Simulation summary

Formula	Symmetry	Case	Functional	Remark	Isotropic hyperfine constant a of yttrium-89 [MHz]	Anisotropic ⁸⁹Y hyperfine parameter b (A∥ = a + 2b) [MHz]
cubic yttrium sesquioxide	Ia-3	F replacing O next to F replacing O, charge -1, spin 1/2, about C1 symmetry, nucleus: Y with 6 O at 2.25 to 2.37 Å, 3.67 Å from the atom with the most spin	r2SCAN on HSE06 geometries	hardly checked against measurements for such a metal; the orbital term is left out, and may be large; the isotropic part lacks core polarization	-15.8	-3.04